Computed values

Formula	Space group	System	Method	Result
Re1 S3 Se3 W2	Cm	-	r2SCAN+D3(BJ)-ATM	density of states within about 0.2 eV of the Fermi level 0.484 states/eV per atom
Cd1 Cl5 Cs3	I4/mcm	neutral interstitial cesium (Cs_i), supercell of 36 atoms	AM05	net spin moment of the cell 1 μB; largest spin moment on one atom 0.497 μB